Calculated properties

Zr3Ir2NiZn2Ga [Cm, #8], neutral Ga on the Ir site, supercell of 27 atoms; DFT (r2SCAN); N(E) within ~0.4 eV of EF 0.541 states/eV per atom